Computed values

According to PBEsol, the band of the bend of OH bonded to Si (mixed with the Si-O stretch of OH bonded to Si; motion of the slab's own bonds; one mode per cell) on amorphous SiO2 with 2.1 OSiMe3 and 2.1 OH per nm² (1.5 nm² cell) (remark: such values missed their lab check in r2SCAN+rVV10; one small patch, and a learned potential made the glass) has an ω_harm of 990 1/cm. At the HSE06-D3(BJ) level, the band of the skeletal bend at CH bonded to two C and Ru (mixed with the antisymmetric Ru-C stretch of CH bonded to two C and Ru; the lower in wavenumber of 2 such; 2 modes per cell) at the reacting site after the step N-H* + RuCp2 → N-Ru(C5H5)* + CpH on β-Si3N4(0001) covered with NH2 (6.0 nm⁻²) and NH (6.0 nm⁻²) (1.5 nm² cell) (remark: such values missed their lab check in r2SCAN+rVV10; the product may have lower forms) shows an intensity-weighted band center in the harmonic approximation of 603 1/cm.